First-principles data

formula; space group; theory; bulk modulus B [GPa]
Te4 Tl4 Zr1; R-3; r2SCAN+rVV10; 16
C1 N3 Ti5; R3m; r2SCAN meta-GGA; 231
ReCo3Ge5Te3; Pc; r2SCAN meta-GGA; 103
As6 K1 Ti5; R-3m; r2SCAN meta-GGA; 84
Ni3 Sc7 Zn2; C2/m; r2SCAN meta-GGA; 90
NiRuSi2; P21; r2SCAN meta-GGA; 230
Sc8Ag4Ga3Sn; Pm-3m; DFT (PBEsol); 91
La3InO6; P21/c; r2SCAN meta-GGA; 136
Cd1 Cs1 Dy1 S3; Cmcm; r2SCAN+rVV10; 32
Ba2LaYPd4; P2/c; r2SCAN meta-GGA; 31
ordered Hf0.8Ti0.2C; I4/m; r2SCAN meta-GGA; 246
Fe2Cr3O12; P21/c; r2SCAN+U+rVV10; 32
C1 N1 Ta1 W1; Pmm2; r2SCAN meta-GGA; 379
MgAl2GeO6; R-3; r2SCAN meta-GGA; 219
Hf16 N30 Y13; P-3m1; r2SCAN meta-GGA; 222
GaTi2VO8; P2/c; r2SCAN+rVV10; 216
Ca1 Cu1 F1 O4 V1; C2/c; r2SCAN meta-GGA; 73
Al1 Ca1 La1 O6 Ti1; Pc; r2SCAN meta-GGA; 198
K2 S16 W7; Pc; r2SCAN+rVV10; 27
Si1 Ti1 Zr1; I4/mmm; DFT (PBEsol); 142
Bi1 Ga1 Hf2 O16 Ti4; P2/c; r2SCAN+rVV10; 197
Dy3 Ni6 Si2; Im-3m; r2SCAN meta-GGA; 131
Ga2 Mg1 Ru1; P21/c; r2SCAN meta-GGA; 105
Al7 Au1 Sr2; P-4m2; r2SCAN meta-GGA; 63